r2SCAN gives orthorhombic Ca2Cu2As3 (No. 63) a reflectance (450 nm) of 38 %, a reflectance (550 nm) of 31 %, a reflectance (633 nm) of 24 % and a reflectance (650 nm) of 23 %.

HSE06 gives cubic Cs2PbGeCl6 (No. 225) a theoretical band gap of 1.95 eV.